## CsNiFeF6 (space group Imma)
r2SCAN+U results
μ0M: 0.25 T

## LaAgAl4Ge2 (space group R-3m, No. 166)
DFT (r2SCAN) results
La 5d PDOS per atom integrated over occupied states: 2.1
mean energy of the filled lanthanum 5d states measured from the Fermi level: -2.86 eV
La 4f PDOS per atom integrated over occupied states: 0.2
mean energy of the filled lanthanum 4f states measured from the Fermi level: -1.94 eV
Ag 4d PDOS per atom integrated over occupied states: 9.6
mean energy of the filled silver 4d states measured from the Fermi level: -6.93 eV